1. GeHgNa₂O₄ (I4̄): DFT-r2SCAN electron Fröhlich coupling constant α 2.04, large electron polaron binding energy 92.2 meV, dimensionless Fröhlich parameter α (holes) 7.63, mode-averaged longitudinal polar-optical phonon energy 44 meV, electronic dielectric constant used for the polaron calculation 3.50, static relative permittivity εs entering the polaron model 9.0
2. Na4Ti4SnO12 (P3), start: r²SCAN: GW (G₀W₀@r2SCAN) calculated band gap Eg 4.80 eV
3. LiMgPtAl (F-43m): PBEsol with the coupling to phonons γ 4.00 mJ/(mol K²)
4. Ca₃Ge₃Sr₂ (I4̄2m): DFT-r2SCAN density 3.60 g/cm^3, cohesive energy per atom 3.39 eV per atom, electronic DOS g(EF) 0.117 per eV per atom